First-principles data

* Li5BiO5 (space group P-1): DFT-HSE06 calculated minimum vertical gap between the valence and conduction bands 3.48 eV, mass density 4.70 g cm⁻³
* Hf2NbIn (space group Fm-3m): r2SCAN+rVV10 volume per atom 20.3 Å³/atom
* MgNiAs (space group F-43m): DFT-PBEsol logarithmically averaged phonon energy ħω_log 15.7 meV, defect-free London length λL 41 nm, intrinsic coherence length ξ0 1126 nm, twice the first moment of the Eliashberg function α²F(ω) 150 meV²
* CdI2-type magnesium iodide: r2SCAN+rVV10 highest Γ-point phonon frequency without LO–TO splitting 264 1/cm, differential Raman cross-section per unit volume of the most intense peak between 120 and 400 cm⁻¹ 0.0 10⁻⁹ per cm and steradian, total Raman scattering efficiency in the 120–400 cm⁻¹ range (excluding LO modes) 0.0 10⁻⁹ per cm and steradian
* delta-aluminium oxyhydroxide (space group Pmn2_1, no. 31): DFT-HSE06 total (electronic + ionic) dielectric constant 9.2
* γ-GeSe4Sr2: r2SCAN+rVV10, averaged at 300 K avg. mh* 1.53 m_0
* Al8CuPt3 (space group I4/mmm, no. 139): DFT-r2SCAN mass density 7.11 g cm⁻³, energy relative to the most stable decomposition products 3 meV atom⁻¹, cohesive energy per atom 4.91 eV/atom, density of states at the Fermi level 0.36 per eV per atom
* HgSnSr2 (space group Cmcm, no. 63): r2SCAN+rVV10 heat of formation -0.72 eV/atom
* germanium difluoride (space group Pnma, no. 62): DFT-HSE06 calculated Eg 5.20 eV
* CH2ClF (space group P21): DFT-HSE06 calculated minimum vertical gap between the valence and conduction bands 7.74 eV
* Cu5SnSb3 (space group Imm2): r2SCAN+rVV10 volume per atom 18.0 Å³/atom
* Hg5Cd3Se4 (space group P3m1): r2SCAN+rVV10 solar absorptance of a flat surface 57 %, plasmonic figure of merit −ε′/ε″ at 633 nm 0.00, R at 633 nm 43 %
* Al3Re2Si (space group P4mm, no. 99): DFT-r2SCAN mass density 9.59 g cm⁻³, energy relative to the most stable decomposition products 50 meV atom⁻¹, cohesive energy per atom 5.48 eV/atom, density of states at the Fermi level 0.59 per eV per atom
* NdBr3 (space group R-3): r2SCAN+rVV10 volume per atom 37.4 Å³/atom
* beta-tellurium dioxide: r2SCAN with independent particles and HSE06's gap, at 589 nm birefringence Δn at 589 nm for a photon energy below the direct gap 0.245, refractive index n at 589 nm (below the direct band gap) 2.23
* NaLiZnSe2 (space group I-4m2): DFT-r2SCAN calculated minimum vertical gap between the valence and conduction bands 2.08 eV
* KAcO2 (space group R-3m): r2SCAN, of the electrons alone, at long wavelengths real part of the refractive index 1.835, birefringence 0.166
* KReO4 (space group I41/a): DD-r2SCANH with spin-orbit coupling calculated Eg 7.75 eV
* H3Mo2 (space group P-4m2, no. 115): DFT-r2SCAN heat of formation 0.10 eV/atom
* Si3Y5 (space group P6_3/mcm, no. 193): DFT-r2SCAN net magnetization 0.00 μB per atom
* 2H-copper indium oxide: r2SCAN, fully quasi-harmonic direction-averaged CLTE at 300 K (full QHA with r2SCAN) 4.3 ppm/K
* ordered Ga0.5Al0.5 (space group Cmc2_1, no. 36): DFT-r2SCAN room-temperature resistivity 16.2 micro-ohm cm
* Hf2Nb3 (space group R-3m): DFT-PBE volume per atom 19.7 Å³/atom
* BiNbS2 (space group P-6m2, no. 187), element: Bi: r2SCAN, with a core hole site-averaged bismuth 4f7/2 XPS binding energy calculated with a core hole 157.48 eV, largest Bi 4f7/2 core-level shift between any two sites 0.00 eV
* AsNO7Te (space group C2, no. 5): r2SCAN+D4 heat of formation -0.80 eV/atom
* RbBr3 (space group R-3m): DFT-r2SCAN r2SCAN electronic dielectric constant 3.55
* rubidium triborate (space group C2, no. 5): DFT-r2SCAN calculated Eg 6.22 eV
* GaPd2Sr (space group R-3m, no. 166): DFT-r2SCAN energy relative to the most stable decomposition products 33 meV atom⁻¹, density of states at the Fermi level 0.44 per eV per atom
* lead indium tantalate (space group R3, no. 146): DFT-r2SCAN electron DOS mass 0.83 m_0, m*e along the lightest axis 0.37 m_0, largest principal value of the conduction-band effective mass tensor 0.41 m_0, energy of the next band above the CBM at the same k-point, relative to the CBM 1.21 eV, hole density-of-states effective mass 4.96 m_0, hole effective mass in the lightest direction 1.33 m_0
* CuMn7Si13 (space group Cc, no. 9), gap: own, wavelength: 2000, thickness: 500: r2SCAN with independent particles and r2SCAN's gap, where absorption reaches 1 per μm (remark: by direct transitions alone, 0.21 eV above the indirect gap) photon energy at α = 1 × 10⁴ cm⁻¹ 0.75 eV
* F5KTi (space group P4/m, no. 83): DFT-HSE06 calculated Eg 6.18 eV
* silicon sesquioxide (space group R-3c, no. 167): DFT-r2SCAN net magnetization 0.00 μB per atom